Computed values

When Pt₃Nb₂S₂Se₈ (C2/m) is calculated with rev-vdW-DF2, the calculated band-gap energy is 0.00 eV.
When an Au₂GeSb(112̄0) slab (R3̄m) (film thickness 7.9 Å) is calculated with HSE, the calculated band-gap energy is 0.00 eV.
We ran HSE on a Pd₃S₂(101̄1) slab (R32) (film thickness 8.7 Å) and found that its calculated band-gap energy is 0.00 eV.
When Al₃Pd₂RhZr₃ (P6̄2m) is calculated with r²SCAN, the calculated band-gap energy is 0.00 eV.
When a monoclinic double perovskite NbScSr₂O₆(010) slab (film thickness 5.7 Å) is calculated with HSE03, the calculated band-gap energy is 4.28 eV.
When CuNi₃ (P4/mmm) is calculated with HSE, the calculated band-gap energy is 0.00 eV.
When Al2InGaTe2Se2 (Pm) is calculated with LDA, the calculated band-gap energy is 0.51 eV.
When Zn₂NiPd₃ (Cmmm) is calculated with HSE, the calculated band-gap energy is 0.00 eV.
We ran HSE on a Pt₂La₂Ca(100) slab (P4/mbm) (film thickness 11.9 Å) and found that its calculated band-gap energy is 0.00 eV.
When a Zn₂Ca₃Si₄(010) slab (C2/m) (film thickness 6.1 Å) is calculated with HSE12s, the calculated band-gap energy is 0.00 eV.
We ran HISS on GaIn₂Te₂Se (I4mm) and found that its calculated band-gap energy is 0.00 eV.
We ran HSE on MgZn3SSe3 (P3m1) and found that its calculated band-gap energy is 2.67 eV.
We ran HSE on CaLa2Ag6 (P6/mmm) and found that its calculated band-gap energy is 0.00 eV.
We ran LDA on an IrV₅(010) slab (Cmmm) (film thickness 12.5 Å) and found that its calculated band-gap energy is 0.00 eV.
When CuNaCsP (P2₁/m) is calculated with GW (G0W0 from HSE06), the calculated band-gap energy is 1.55 eV.
When ordered PbHgSe₀.₅S₁.₅ (P3m1) is calculated with HSE, the calculated band-gap energy is 1.27 eV.
We ran HSE on Mg₄SbAsN (Cmcm) and found that its calculated band-gap energy is 0.00 eV.
We ran r²SCAN on a Sn₅SrTe₆(010) slab (C2/m) (film thickness 13.5 Å) and found that its calculated band-gap energy is 0.63 eV.
When Sr2ZnPAs (P21/m) is calculated with HSE, the calculated band-gap energy is 1.15 eV.
When a NbGeAs(100) slab (P4/nmm) (film thickness 8.9 Å) is calculated with HSE, the calculated band-gap energy is 0.00 eV.
When a sheet of HfSbTe4 (C2/m) (1 layer) is calculated with HSE06+D3(BJ), the calculated band-gap energy is 0.00 eV.
We ran r²SCAN on In₃MnBa (Pm3̄m) and found that its calculated band-gap energy is 0.00 eV.
We ran HSE on the (010) surface of Sr2Pt2In (C2/c) (11.9 Å film) and found that its calculated band-gap energy is 0.00 eV.
We ran HSE on an ordered Y₂AgIn₀.₅Ga₀.₅(112̄0) slab (R3̄m) (film thickness 7.7 Å) and found that its calculated band-gap energy is 0.00 eV.
We ran BEEF-vdW on an AlFe₅Si₄(101) slab (P4/mmm) (film thickness 10.8 Å) and found that its calculated band-gap energy is 0.00 eV.
We ran HSE12 on Ce₂N₂Se (P3̄m1) and found that its calculated band-gap energy is 2.30 eV.
When Te₂BiAsCl₂ (Cm) is calculated with DD-r2SCANH, the calculated band-gap energy is 1.65 eV.
We ran HSE on an AlAgPdHf(110) slab (F4̄3m) (film thickness 11.4 Å) and found that its calculated band-gap energy is 0.00 eV.
We ran HISS on a Ga₄IrFeY₂(110) slab (Amm2) (film thickness 8.9 Å) (remark: not the ground state) and found that its calculated band-gap energy is 0.00 eV.
We ran HSE12s on an Au₅Ta(101̄0) slab (P6̄2m) (film thickness 12.8 Å) and found that its calculated band-gap energy is 0.00 eV.
We ran r²SCAN on the (010) surface of Mn2B (Fddd) (3.5 Å film) and found that its calculated band-gap energy is 0.00 eV. Experiment gives bulk Mn2B (phase not stated) a band gap of 0 eV (a metal, no gap).
We ran r²SCAN on the (11-20) surface of Sr2MgZn (R3m) (7.1 Å film) and found that its calculated band-gap energy is 0.00 eV.